r2SCAN+rVV10 run on 53.8Al2O3·46.2SrO glass (remark: a learned potential made the glass; this method failed its lab check; its conductivities tend to be low) finished: Allen-Feldman thermal conductivity (100 K) = 0.425 W/(m K), Allen-Feldman thermal conductivity (150 K) = 0.610 W/(m K), Allen-Feldman thermal conductivity (200 K) = 0.743 W/(m K), Allen-Feldman thermal conductivity (250 K) = 0.838 W/(m K), Allen-Feldman thermal conductivity (400 K) = 0.997 W/(m K), Allen-Feldman thermal conductivity (500 K) = 1.05 W/(m K)
r2SCAN+rVV10 run on amorphous Si88Al12 oxynitride with 66% N (remark: a learned potential made the glass; this method failed its lab check; its conductivities tend to be low) finished: Allen-Feldman thermal conductivity (600 K) = 1.66 W/(m K)
r²SCAN run on (Ta2O5)0.709(HfO2)0.291 glass (remark: a learned potential made the glass) finished: static dielectric constant = 20.095
r2SCAN+rVV10 run on (In2O3)0.587(ZnO)0.413 glass (remark: a learned potential made the glass; this method failed its lab check; its conductivities tend to be low) finished: Allen-Feldman thermal conductivity at 300 K = 0.793 W/(m K), thermal diffusivity at 300 K = 0.313 mm²/s
r2SCAN+rVV10 run on (SnO2)0.8(ZnO)0.147(In2O3)0.053 glass (remark: a learned potential made the glass) finished: density = 6.629 g/cm³, Young's modulus = 129.353 GPa, mean coordination of the cations = 5.712, mean bond length = 2.070 Å, formation energy = -1.740 eV/atom
r2SCAN with HSE06's shift run on B43C11N22H24 glass (at.%, density 2.698 g/cm³) (remark: a learned potential made the glass; this method failed a lab check: refractive index) finished: refractive index at 633 nm = 2.595
r2SCAN+rVV10 run on Ga28As36Se36 glass (remark: a learned potential made the glass) finished: harmonic heat capacity (100 K) = 0.222 J/(g K), harmonic heat capacity (150 K) = 0.271 J/(g K), harmonic heat capacity (200 K) = 0.295 J/(g K), harmonic heat capacity (250 K) = 0.308 J/(g K), harmonic heat capacity (300 K) = 0.315 J/(g K), harmonic heat capacity (400 K) = 0.323 J/(g K)
HSE run on La40O60 glass (at.%), Ti_i defect (remark: this method missed its lab check; a learned potential made the glass) finished: standard deviation over sites of the vertical level above valence band (charge +3 to +4) = 0.26 eV, standard deviation over sites of the vertical level above valence band (charge +1 to +2) = 0.24 eV
r2SCAN+rVV10 run on As39Se61 glass (remark: a learned potential made the glass) finished: harmonic heat capacity (100 K) = 0.226 J/(g K), harmonic heat capacity (150 K) = 0.269 J/(g K), harmonic heat capacity (200 K) = 0.289 J/(g K), harmonic heat capacity (250 K) = 0.300 J/(g K), harmonic heat capacity (300 K) = 0.306 J/(g K), harmonic heat capacity (400 K) = 0.313 J/(g K)
r2SCAN+rVV10 run on amorphous Sc36Al35Hf29 oxide (remark: a learned potential made the glass) finished: Cahill-Pohl minimum thermal conductivity at 300 K = 1.1 W/(m K), Cahill-Pohl minimum thermal conductivity at high temperature = 1.3 W/(m K), longitudinal speed of sound = 6.02 km/s, transverse speed of sound = 3.13 km/s
r²SCAN run on Co63Fe19B18 glass (remark: a learned potential made the glass; this method failed its lab check) finished: vibrational thermal conductivity at 300 K = 0.91 W/(m K)
r²SCAN run on Co73Mo6B21 glass (remark: a learned potential made the glass) finished: harmonic heat capacity (500 K) = 0.461 J/(g K), harmonic heat capacity (600 K) = 0.469 J/(g K)